Computed values

* double perovskite NbScSr$_{2}$O$_{6}$ [P2$_{1}$/c], $\mathrm{Cl_{O}}$ center (site 2 of 3), 1 in 24: DFT (PBEsol) (remark: doubtful) net μ$_{spin}$ per cell 0.086 μ_B, largest atomic spin magnetic moment 0.014 μ_B
* LaHS2 [P21/m]: DFT (PBEsol) computed direct band gap 2.285 eV
* CrMo$_{2}$W [P4/mmm], $\mathrm{Fe_{Mo}}$ center, 1 in 16: MACE-MPA-0 (machine-learned potential) energy of substitution 0.64 eV
* Nb$_{7}$HfC$_{6}$Si$_{2}$ [P3m1]: LDA+SOC mean density of states in a window of roughly ±0.4 eV centred on E$_{F}$ 0.405 states/eV per atom